Simulation summary

formula  symmetry  case  functional  remark  result
Cd1 Mg2 N2  I4/mmm  using the Mg₂ZnN₂ cell parameters  PBEsol  -  frequency of the lowest Γ-point optical mode (negative values denote imaginary frequencies) 105.2 cm^-1
Ca1 F6 Hf1  Fm3̄m  -  r²SCAN  -  frequency of the lowest Γ-point optical mode (negative values denote imaginary frequencies) 18.50 cm^-1; mean electronic dielectric constant ε_∞ 1.875; directionally averaged long-wavelength refractive index 1.369; refractive index difference n_e − n_o 0.000
Al2 Ga1 In1 Sb4  P4̄m2  at 1 gigapascals  r²SCAN  doubtful: the pseudopotential, basis or grid may have caused an error  frequency of the lowest Γ-point optical mode (negative values denote imaginary frequencies) 41.80 cm^-1